third intermediate in the aqueous cleavage of the Si-O bond of SiF3-OSi(CH3)3 (a cluster model of a silylated oxide or low-k film) by F⁻, 3 further explicit waters, etchant at 1 mol/L, associative path; at this point: adduct by ωB97M-V/SMD//B3LYP-D4 -> Si(central)–O(leaving) Wiberg index 0.36, intrinsic atomic orbital (IAO) charge on the Si center 1.97 e, leaving O atom charge (IAO) -0.82 e
the second intermediate in the aqueous cleavage of the Si-O bond of Si(OH)F2-OSiH3 (a cluster model of SiO2) by water (helped by NH4⁺), 3 further explicit waters, etchant at 1 mol/L, associative path; at this point: adduct by ωB97M-V/SMD//B3LYP-D4 -> Si(central)–O(leaving) Wiberg index 0.65, intrinsic atomic orbital (IAO) charge on the Si center 1.95 e, leaving O atom charge (IAO) -1.01 e
the second intermediate in the aqueous cleavage of the Si-O bond of SiH3-OSiH3 (a cluster model of hydrogen silsesquioxane) by HF, 3 further explicit waters, etchant at 1 mol/L, associative path; at this point: adduct by ωB97M-V/SMD//B3LYP-D4 -> Si(central)–O(leaving) Wiberg index 0.23, intrinsic atomic orbital (IAO) charge on the Si center 1.04 e, leaving O atom charge (IAO) -0.88 e, WBI of the newly formed Si–F bond 0.50
the first transition state in the aqueous cleavage of the Si-O bond of SiH-O at a corner of the cage Si4O6, whose other corners bear H (a cluster model of hydrogen silsesquioxane) by acid hydrolysis with H3O⁺, 3 further explicit waters, etchant at 1 mol/L, associative path; at this point: Si-O forms by ωB97M-V/SMD//B3LYP-D4 -> Si(central)–O(leaving) Wiberg index 0.69, intrinsic atomic orbital (IAO) charge on the Si center 1.61 e, leaving O atom charge (IAO) -1.01 e, WBI(Si–O, forming) 0.15
second transition state in the aqueous cleavage of the Si-O bond of Si(OH)2-O in the ring Si(OH)2O(SiH2O) (a cluster model of strained SiO2) by F⁻, 3 further explicit waters, etchant at 1 mol/L, associative path; at this point: Si-O breaks by ωB97M-V/SMD//B3LYP-D4 -> Si(central)–O(leaving) Wiberg index 0.27, intrinsic atomic orbital (IAO) charge on the Si center 1.92 e, leaving O atom charge (IAO) -1.07 e
first activated complex in the rupture of the Si–O linkage of Si(OSiH$_3$)$_2$(OH)-OSiH$_3$ (cluster representing SiO$_2$) by H2O with the participation of H$_3$PO$_4$ in the aqueous phase, 3 further explicit waters, etchant at 1 mol/L, associative path; at this point: Si-O forms by ωB97M-V/SMD//B3LYP-D4 -> Si(central)–O(leaving) Wiberg index 0.72, intrinsic atomic orbital (IAO) charge on the Si center 1.89 e, leaving O atom charge (IAO) -1.01 e, WBI(Si–O, forming) 0.23
intermediate formed during Si–O scission of Si(OSiH$_3$)$_2$F-OSiH$_3$ (SiO$_2$ model cluster) by H$_2$F$_3$⁻ in water, 3 further explicit waters, etchant at 1 mol/L, associative path; at this point: adduct by ωB97M-V/SMD//B3LYP-D4 -> Si(central)–O(leaving) Wiberg index 0.65, intrinsic atomic orbital (IAO) charge on the Si center 1.93 e, leaving O atom charge (IAO) -1.00 e
the second transition state in the aqueous cleavage of the Si-O bond of Si(OH)3-OSi(OH)3 (a cluster model of SiO2) by HF with H3O⁺, 3 further explicit waters, etchant at 1 mol/L, its parts already together, associative path; at this point: 2 H transfers by ωB97M-V/SMD//B3LYP-D4 -> Si(central)–O(leaving) Wiberg index 0.63, intrinsic atomic orbital (IAO) charge on the Si center 1.92 e, leaving O atom charge (IAO) -1.02 e
the second intermediate in the aqueous cleavage of the Si-O bond of Si(OSi(OH)3)(OH)2-OSi(OH)3 (a cluster model of SiO2) by HF, 3 further explicit waters, etchant at 1 mol/L, associative path; at this point: adduct by ωB97M-V/SMD//B3LYP-D4 -> Si(central)–O(leaving) Wiberg index 0.33, intrinsic atomic orbital (IAO) charge on the Si center 1.94 e, leaving O atom charge (IAO) -0.87 e, WBI of the newly formed Si–F bond 0.53
third intermediate in the aqueous cleavage of the Si-O bond of SiF3-OB(OH)3⁻ (a cluster model of borosilicate glass) by OH⁻, 3 further explicit waters, etchant at 1 mol/L, associative path; at this point: adduct by ωB97M-V/SMD//B3LYP-D4 (remark: continuum solvation is poor at so high a charge) -> Si(central)–O(leaving) Wiberg index 0.38, intrinsic atomic orbital (IAO) charge on the Si center 1.93 e, leaving O atom charge (IAO) -0.74 e
second transition state in the aqueous cleavage of the Si-O bond of Si(OSiH3)2(SiH3)-OSiH3 (a cluster model of silicon's native oxide) by OH⁻, 3 further explicit waters, etchant at 1 mol/L, associative path; at this point: Si-O breaks by ωB97M-V/SMD//B3LYP-D4 -> Si(central)–O(leaving) Wiberg index 0.20, intrinsic atomic orbital (IAO) charge on the Si center 1.49 e, leaving O atom charge (IAO) -1.03 e
first intermediate of Si–O bond scission in SiF$_3$-OSi(OH)F$_2$ (SiO$_2$ cluster model) by aqueous OH⁻, 3 further explicit waters, etchant at 1 mol/L, associative path; at this point: adduct by ωB97M-V/SMD//B3LYP-D4 -> Si(central)–O(leaving) Wiberg index 0.70, intrinsic atomic orbital (IAO) charge on the Si center 2.05 e, leaving O atom charge (IAO) -1.03 e
the second transition state in the aqueous cleavage of the Si-O bond of Si(OH)3-OGa(OH)2(H2O) (a cluster model of a silicate of Ga) by HF2⁻, 3 further explicit waters, etchant at 1 mol/L, associative path; at this point: 2 H transfers by ωB97M-V/SMD//B3LYP-D4 -> Si(central)–O(leaving) Wiberg index 0.55, intrinsic atomic orbital (IAO) charge on the Si center 1.90 e, leaving O atom charge (IAO) -0.96 e
second transition state in the aqueous cleavage of the Si-O bond of Si(SiH3)3-OH (a cluster model of silicon) by HF2⁻, 3 further explicit waters, etchant at 1 mol/L, associative path; at this point: Si-O breaks and H transfer by ωB97M-V/SMD//B3LYP-D4 -> Si(central)–O(leaving) Wiberg index 0.36, intrinsic atomic orbital (IAO) charge on the Si center 0.54 e, leaving O atom charge (IAO) -0.78 e
TS1 for Si-O hydrolysis of Si(OSiH$_3$)(OH)F-OSiH$_3$ (SiO$_2$ cluster model) in water, 3 further explicit waters, in pure water, associative path; at this point: Si-O forms by ωB97M-V/SMD//B3LYP-D4 -> Si(central)–O(leaving) Wiberg index 0.71, intrinsic atomic orbital (IAO) charge on the Si center 1.94 e, leaving O atom charge (IAO) -1.02 e, WBI(Si–O, forming) 0.23
second intermediate in the aqueous cleavage of the Si-O bond of Si(CH2SiH3)(OH)2-OSiH3 (a cluster model of a low-k film or a silane's monolayer) by H3PO4, 3 further explicit waters, etchant at 1 mol/L, associative path; at this point: adduct by ωB97M-V/SMD//B3LYP-D4 -> Si(central)–O(leaving) Wiberg index 0.59, intrinsic atomic orbital (IAO) charge on the Si center 1.77 e, leaving O atom charge (IAO) -1.02 e
the intermediate in the aqueous cleavage of the Si-O bond of Si(OH)2F-OSi(OH)3 (a cluster model of SiO2) by water (helped by HF), 3 further explicit waters, etchant at 1 mol/L, associative path; at this point: adduct by ωB97M-V/SMD//B3LYP-D4 -> Si(central)–O(leaving) Wiberg index 0.68, intrinsic atomic orbital (IAO) charge on the Si center 1.95 e, leaving O atom charge (IAO) -1.03 e
third transition state in the aqueous cleavage of the Si-O bond of Si(OSi(OH)3)(OH)2-OSi(OH)3 (a cluster model of SiO2) by HF with H3O⁺, 3 further explicit waters, etchant at 1 mol/L, its parts already together, associative path; at this point: H transfer by ωB97M-V/SMD//B3LYP-D4 -> Si(central)–O(leaving) Wiberg index 0.41, intrinsic atomic orbital (IAO) charge on the Si center 1.94 e, leaving O atom charge (IAO) -0.93 e
first intermediate in the aqueous cleavage of the Si-O bond of Si(OH)2F-OSiH3 (a cluster model of SiO2) by acetic acid, 3 further explicit waters, etchant at 1 mol/L, associative path; at this point: adduct by ωB97M-V/SMD//B3LYP-D4 -> Si(central)–O(leaving) Wiberg index 0.68, intrinsic atomic orbital (IAO) charge on the Si center 1.91 e, leaving O atom charge (IAO) -1.02 e
first transition state in the aqueous cleavage of the Si-O bond of Si(OH)2F-OH by HF2⁻, 3 further explicit waters, etchant at 1 mol/L, associative path; at this point: Si-F forms and H transfer by ωB97M-V/SMD//B3LYP-D4 -> Si(central)–O(leaving) Wiberg index 0.74, intrinsic atomic orbital (IAO) charge on the Si center 1.96 e, leaving O atom charge (IAO) -0.92 e, WBI(Si–F, forming) 0.19
the second intermediate in the aqueous cleavage of the Si-O bond of Si(OH)3-OSn(OH)3 (a cluster model of a silicate of Sn) by H3PO4, 3 further explicit waters, etchant at 1 mol/L, associative path; at this point: adduct by ωB97M-V/SMD//B3LYP-D4 -> Si(central)–O(leaving) Wiberg index 0.72, intrinsic atomic orbital (IAO) charge on the Si center 1.86 e, leaving O atom charge (IAO) -1.02 e
second transition state in the aqueous cleavage of the Si-O bond of Si(OH)3-OSn(OH)3 (a cluster model of a silicate of Sn) by water, 3 further explicit waters, in pure water, associative path; at this point: Si-O breaks by ωB97M-V/SMD//B3LYP-D4 -> Si(central)–O(leaving) Wiberg index 0.23, intrinsic atomic orbital (IAO) charge on the Si center 1.90 e, leaving O atom charge (IAO) -0.87 e
first intermediate in the aqueous cleavage of the Si-O bond of Si(OH)3-OH by acetic acid, 3 further explicit waters, etchant at 1 mol/L, associative path; at this point: adduct by ωB97M-V/SMD//B3LYP-D4 -> Si(central)–O(leaving) Wiberg index 0.71, intrinsic atomic orbital (IAO) charge on the Si center 1.88 e, leaving O atom charge (IAO) -0.91 e
Si(OSiH$_3$)$_2$(OCH$_3$)-OSiH$_3$ cluster model of SiO$_2$ at the second transition state of H$_3$PO$_4$-mediated Si–O bond hydrolysis in water, 3 further explicit waters, etchant at 1 mol/L, associative path; at this point: H transfer by ωB97M-V/SMD//B3LYP-D4 -> Si(central)–O(leaving) Wiberg index 0.72, intrinsic atomic orbital (IAO) charge on the Si center 1.87 e, leaving O atom charge (IAO) -1.00 e
second transition state in the aqueous cleavage of the Si-O bond of Si(OH)2F-OSi(OH)3 (a cluster model of SiO2) by water (helped by ethylenediamine), 3 further explicit waters, etchant at 1 mol/L, associative path; at this point: Si-O breaks and H transfer by ωB97M-V/SMD//B3LYP-D4 -> Si(central)–O(leaving) Wiberg index 0.24, intrinsic atomic orbital (IAO) charge on the Si center 1.92 e, leaving O atom charge (IAO) -1.04 e
the second transition state in the aqueous cleavage of the Si-O bond of Si(OH)2F-OSi(OH)3 (a cluster model of SiO2) by HF, 3 further explicit waters, etchant at 1 mol/L, associative path; at this point: H transfer by ωB97M-V/SMD//B3LYP-D4 -> Si(central)–O(leaving) Wiberg index 0.45, intrinsic atomic orbital (IAO) charge on the Si center 1.97 e, leaving O atom charge (IAO) -0.93 e
second transition state in the aqueous cleavage of the Si-O bond of SiH-O at a corner of the cage Si4O6, whose other corners bear H (a cluster model of hydrogen silsesquioxane) by HF2⁻, 3 further explicit waters, etchant at 1 mol/L, associative path; at this point: Si-O breaks by ωB97M-V/SMD//B3LYP-D4 -> Si(central)–O(leaving) Wiberg index 0.26, intrinsic atomic orbital (IAO) charge on the Si center 1.66 e, leaving O atom charge (IAO) -1.02 e
third transition state in the aqueous cleavage of the Si-O bond of Si(OH)3-OH by HF2⁻ with NH4⁺, 3 further explicit waters, etchant at 1 mol/L, its parts already together, associative path; at this point: Si-O breaks by ωB97M-V/SMD//B3LYP-D4 -> Si(central)–O(leaving) Wiberg index 0.21, intrinsic atomic orbital (IAO) charge on the Si center 1.94 e, leaving O atom charge (IAO) -0.74 e
the fourth transition state in the aqueous cleavage of the Si-O bond of SiF3-OSO2OH (a cluster model of SiO2 in sulfuric acid) by acid hydrolysis with H3O⁺, 3 further explicit waters, etchant at 1 mol/L, associative path; at this point: Si-O breaks by ωB97M-V/SMD//B3LYP-D4 -> Si(central)–O(leaving) Wiberg index 0.26, intrinsic atomic orbital (IAO) charge on the Si center 2.07 e, leaving O atom charge (IAO) -0.94 e
second transition state in the aqueous cleavage of the Si-O bond of Si(CH3)(OH)2-OSiH3 (a cluster model of a low-k organosilicate) by water (helped by NH4⁺), 3 further explicit waters, etchant at 1 mol/L, associative path; at this point: Si-O breaks and 2 H transfers by ωB97M-V/SMD//B3LYP-D4 -> Si(central)–O(leaving) Wiberg index 0.46, intrinsic atomic orbital (IAO) charge on the Si center 1.77 e, leaving O atom charge (IAO) -1.00 e
third intermediate in the aqueous cleavage of the Si-O bond of SiF3-OSiH3 (a cluster model of SiO2) by HF, 3 further explicit waters, etchant at 1 mol/L, associative path; at this point: adduct by ωB97M-V/SMD//B3LYP-D4 -> Si(central)–O(leaving) Wiberg index 0.39, intrinsic atomic orbital (IAO) charge on the Si center 2.00 e, leaving O atom charge (IAO) -0.83 e
second TS of hydrolytic Si–O bond scission by H2O in aqueous SiF$_3$-OSi(OH)$_2$F (a molecular model of SiO$_2$), 3 further explicit waters, in pure water, associative path; at this point: H transfer by ωB97M-V/SMD//B3LYP-D4 -> Si(central)–O(leaving) Wiberg index 0.66, intrinsic atomic orbital (IAO) charge on the Si center 2.04 e, leaving O atom charge (IAO) -1.03 e